Computed values

Compound; System; Functional; Ground-state QTAIM charge of Ti [e]; Ti Bader charge (core-hole state, incl. hole charge) [e]
bare TiN(100); "surface Ti atom (bonded to 5 N, and to Cl of the adsorbate; 0.1 Å below the adsorbate-free surface's top heavy atom; one of 2 alike) beside intact adsorbed HfCp2Cl2, coverage 0.86 per nm²"; r2SCAN on r2SCAN+rVV10 geometries; 1.85; 1.47